- beta-silicon nitride, substitutional Bi on the Si site (Bi_Si): r²SCAN distance from the Bi atom to its nearest neighbour, N (charge 0) 2.15 Å, displacement of the Bi atom from the lattice site (charge 0) 1.89 Å, distance from the Bi atom to its nearest neighbour, N (charge -1) 2.15 Å, displacement of the Bi atom from the lattice site (charge -1) 1.86 Å, distance from the Bi atom to its nearest neighbour, N (charge -2) 2.19 Å, displacement of the Bi atom from the lattice site (charge -2) 2.03 Å